First-principles data

* the reaction BHN(C(CH3)(NCH3))(CH3)* → Me-amd* + BH* on Ru(10-15), Me-amd: N,N'-dimethylacetamidinate: rev-vdW-DF2 (remark: this method missed its lab check; a bond is so stretched that an adsorbate may be little more than its pieces; the barrier may be far too high, as the path may not begin at the reactant's lowest pose) activation barrier from the adsorbed reactant 0.63 eV
* CH₂CH₂I(ads) → CH₂CHI(ads) + H(ads) on the Mo(110) surface: optB88-vdW//rev-vdW-DF2 (remark: the same calculation in rev-vdW-DF2 missed its lab check; the path may rise further; only an estimate, as no saddle converged; a reactant or product has no intact minimum) activation barrier from the adsorbed reactant 0.13 eV